First-principles data

1. orthorhombic GaIn2Ba (space group Amm2): r²SCAN formation energy from the elements -0.4 eV atom⁻¹
2. orthorhombic AgPt2Sr2 (space group Immm): r²SCAN formation energy from the elements -0.7 eV atom⁻¹
3. triclinic OsAgOCl4 (space group P-1): r2SCAN+rVV10 formation energy from the elements -0.8 eV atom⁻¹
4. cubic calcium iron hydride (Ca2FeH6) (space group Fm-3m): r²SCAN formation energy from the elements -0.6 eV atom⁻¹
5. Fr3GeF7 (space group P4/mbm): r²SCAN formation energy from the elements -2.9 eV atom⁻¹
6. orthorhombic Sr3Se2S (space group Immm): r2SCAN+rVV10 formation energy from the elements -2.4 eV atom⁻¹
7. triclinic GaZnAu6 (space group P-1): r²SCAN formation energy from the elements -0.1 eV atom⁻¹
8. orthorhombic Sn2Au3Sr3 (space group Cmcm): r²SCAN formation energy from the elements -0.7 eV atom⁻¹
9. orthorhombic Zn2NiBa (space group Cmcm): r²SCAN formation energy from the elements -0.2 eV atom⁻¹
10. monoclinic MnCoO4 (space group C2/c): r2SCAN+U formation energy from the elements -1.3 eV atom⁻¹
11. tetragonal IrRuSrP2 (space group I-4m2): r²SCAN formation energy from the elements -1.0 eV atom⁻¹
12. tetragonal cesium neptunate (Cs2NpO4) (space group I4/mmm): r²SCAN formation energy from the elements -2.7 eV atom⁻¹; vs measured: formation enthalpy -1788.1 kJ/mol, or -2.6475 eV/atom (298.15 K)
13. orthorhombic Sn11Ca7Li5 (space group Cmcm): r²SCAN formation energy from the elements -0.6 eV atom⁻¹
14. tetragonal VK2RbO4 (space group I-42m): r²SCAN formation energy from the elements -2.3 eV atom⁻¹
15. tetragonal Al6CrTi (space group P4/mmm): r²SCAN formation energy from the elements -0.3 eV atom⁻¹
16. PS3F (space group Pc): r2SCAN+rVV10 formation energy from the elements -0.7 eV atom⁻¹
17. C13H11FeN2O9 (space group P-1): r2SCAN+rVV10 formation energy from the elements -0.5 eV atom⁻¹
18. tetragonal Zn8Co4Zr (space group I4/mmm): r²SCAN formation energy from the elements -0.1 eV atom⁻¹
19. KGaP2O7 (space group P21/c): r²SCAN formation energy from the elements -2.4 eV atom⁻¹
20. trigonal PtNiFe7Ta3 (space group P3m1): r²SCAN formation energy from the elements -0.1 eV atom⁻¹
21. cubic GaMg3 (space group Pm-3m): r²SCAN formation energy from the elements -0.1 eV atom⁻¹
22. CsPH2 (space group Imm2): r2SCAN+rVV10 formation energy from the elements -0.4 eV atom⁻¹
23. trigonal K2CsSb2Br9 (space group P-3m1): r2SCAN+rVV10 formation energy from the elements -1.3 eV atom⁻¹
24. Hf2CoCu (space group Fm-3m): r²SCAN formation energy from the elements -0.2 eV atom⁻¹
25. K2LiAgSe2 (space group Ibam): r2SCAN+rVV10 formation energy from the elements -1.1 eV atom⁻¹
26. monoclinic RuLiNa2F6 (space group P21/c): r²SCAN formation energy from the elements -2.6 eV atom⁻¹
27. tetragonal Rh3MnCa2Ge4 (space group P-4m2): r²SCAN formation energy from the elements -0.7 eV atom⁻¹
28. In2NpBr3F3 (space group Imm2): r²SCAN formation energy from the elements -2.2 eV atom⁻¹
29. monoclinic TiRbCsSe2S (space group C2/m): r2SCAN+rVV10 formation energy from the elements -1.5 eV atom⁻¹
30. monoclinic AcTl2LiCl6 (space group P21/c): r2SCAN+rVV10 formation energy from the elements -2.0 eV atom⁻¹
31. Li2PtS2 (space group Immm): r²SCAN formation energy from the elements -1.1 eV atom⁻¹
32. monoclinic Zr2Na3KSe6 (space group C2/m): r2SCAN+rVV10 formation energy from the elements -1.5 eV atom⁻¹